Task: estimate the rev-vdW-DF2//r²SCAN+rVV10 result for (dimethylamino)trimethylsilane adsorbed on 2×1-reconstructed Si(100) with both atoms of each dimer terminated by one Cl apiece (1.18 nm² cell) (remark: not checked against measurements).
Answer: molecular ΔE_ads (negative for binding) -0.44 eV

Task: estimate the HSE06+rVV10 on r²SCAN+rVV10 geometries result for one Al atom on suspended single-layer 1T-HfSe2 with a closest-spaced pair of V_Se, one per face (remark: not checked against measurements; the empty opening is metastable).
Answer: ΔE‡ for passage through the sheet, relative to the landing site 0.56 eV